Computed values

| formula | space group | system | theory | remark | formation energy [eV] |
|---|---|---|---|---|---|
| cubic Ba2NbO6Zr | Fm-3m, No. 225 | point defect Zr_Ba[0], 30-atom cell, from the pure elements | PBE | - | 3.6 |
| monoclinic MgO4Zn3 | Pm, No. 6 | point defect V_O[0] (site 4 of 4), 32-atom cell, from the pure elements | PBE+D3(BJ) | doubtful: it includes the strain energy of another functional's geometry | 4.1 |
| tetragonal Al2Rh | P4/mmm, No. 123 | point defect V_Al[0], 24-atom cell, Al-rich | SevenNet-0 (machine-learned potential) | - | 1.4 |
| Y2GaVO7 | Cm | neutral O vacancy (site 1 of 5), 33-atom cell, from the pure elements | PBEsol | - | 5.5 |
| monoclinic BiF4Tl | P21, No. 4 | point defect V_F[0] (site 2 of 4), 24-atom cell, from the pure elements | PBE | - | 4.4 |
| rhombohedral AlGaN2 | R-3m, No. 166 | point defect Al_Ga[0], 28-atom cell, from the pure elements | PBE | - | -2.5 |
| tetragonal lanthanum aluminate (LaAlO3) | I4/mcm, No. 140 | point defect V_Al[0], 40-atom cell, from the pure elements | MACE-MPA-0+D3(BJ) (machine-learned potential) | - | 11.5 |
| rhombohedral InO4ScZn | R3m, No. 160 | point defect O_i[0], under +3% of biaxial strain in the (0001) plane, 28-atom cell, from the pure elements | r2SCAN | doubtful: it includes the strain energy of another functional's geometry | 0.8 |